Simulation summary

Crystal; Case; Theory; Remark; ΔH_298 with respect to the isolated reactants [kJ mol⁻¹]
intermediate of the gas-phase ligand exchange Ir(Me-amd)(CO)2 + SiH3N(CH3)2 → Ir(N(CH3)2)(CO)2 + SiH3N(C(CH3)(NCH3))(CH3); "singlet, with both the old and the new bonds; Me-amd: N,N'-dimethylacetamidinate"; PBE0-D3(BJ)//ωB97X-D3(BJ); not checked against measurements; -9.3
the reactant complex of the gas-phase addition WO2Cl2 + SiCl(CH3)3 → WO(Si(CH3)3(O))Cl3; singlet; ωB97M-V//ωB97X-D3(BJ); not checked against measurements; -21.1